Task: estimate the DFT (r2SCAN) result for Ba1 La4 O13 Si3 (P6_3).
Answer: net spin moment 0.0 μ_B/atom

Task: estimate the r²SCAN+U result for neltnerite (CaMn6SiO12).
Answer: net spin moment 1.2 μ_B/atom

Q: What does r²SCAN+rVV10 give for Al1 Bi2 Ge5 (Pm)?
A: The net spin moment is 0.0 μ_B/atom.

Task: estimate the r²SCAN+rVV10 result for MgGe2Bi2 (I41/amd).
Answer: net spin moment 0.0 μ_B/atom

Task: estimate the r²SCAN+rVV10 result for Bi1 O6 Si1 V1 (Pc).
Answer: net spin moment 0.0 μ_B/atom

Q: What does DFT (r2SCAN) give for Cr1 Cu1 Fe1 Pt1 W4 (P4/nmm) (remark: the magnetic order is undecided)?
A: The net spin moment is 0.3 μ_B/atom.

Q: What does DFT (r2SCAN) give for B2 Ga1 Pt2 (P2_1)?
A: The net spin moment is 0.0 μ_B/atom.

Q: What does r²SCAN+U give for Cr2 Ni1 O6 Zr1 (Pc)?
A: The net spin moment is 0.4 μ_B/atom.

Q: What does DFT (r2SCAN) give for Eu1 Pt1 Te5 Ti1 (Pm) (remark: the magnetic order is undecided)?
A: The net spin moment is 0.9 μ_B/atom.

Task: estimate the hybrid DFT (HSE06) result for Ba4 O18 Sn3 Sr2 Tc3 (P4/mbm).
Answer: net spin moment 0.0 μ_B/atom

Task: estimate the DFT (r2SCAN) result for chalcopyrite CdSiAs2 (I-42d).
Answer: net spin moment 0.0 μ_B/atom

Task: estimate the DFT (r2SCAN) result for Co4 Si3 (R-3).
Answer: net spin moment 0.6 μ_B/atom